At the r²SCAN, for the best-conducting or the mean polarisation level, cubic RhPdAl2 (space group No. 225) (remark: above a zero of ε1 at 2.40 eV that is too damped to count) shows a lowest plasmon excitation energy (polarization-averaged or polarized along the best-conducting direction) of 19.31 eV.
At the r2SCAN meta-GGA level, orthorhombic Sr5La2Bi2MgAlO9 (space group No. 65) shows an E_f of -2.79 eV/atom.
At the r²SCAN+rVV10 with independent particles and HSE06's gap, where absorption reaches 1 per μm level, InTe (space group R3m) shows an absorption onset (α = 1 μm⁻¹) of 1.27 eV.
At the r2SCAN meta-GGA level, half-Heusler ScPdBi shows an E_f of -0.91 eV/atom.
According to r2SCAN meta-GGA, hexagonal ZrCoIn (20-21) (space group No. 189) has a surface energy γ of 1.69 J/m^2.
According to r2SCAN meta-GGA, tetragonal Pb2ThS4 (1 1 0) (space group No. 122) has a surface energy γ of 0.41 J/m^2.
According to r2SCAN meta-GGA, monoclinic Ba2Sr2Ga5AlO12Te (space group No. 5) has a net magnetic moment μ of 0.00 μ_B/atom.
At the HSE06 hybrid DFT level, rhombohedral TiNb3O6 (space group No. 148) shows a computed smallest direct gap of 1.54 eV.
At the r2SCAN meta-GGA level, orthorhombic Pd3CuH4 (space group No. 55) shows an incompressibility of 84 GPa.
At the r2SCAN meta-GGA level, Sc2BeAl3 (space group P63/mmc) (remark: the magnetic order is undecided) shows a net magnetic moment μ of 0.10 μ_B/atom.
At the r2SCAN meta-GGA level, triclinic TlMnO2 (space group No. 2) shows a mass per unit volume of 6.76 g cm⁻³, an E_hull (compound itself excluded from the hull) of 15 meV/atom and a cohesive energy of the solid of 4.29 eV/atom.
At the r²SCAN+U level, rhombohedral Ba6HgMn4O15 (space group No. 155) shows a net magnetic moment μ of 0.00 μ_B/atom.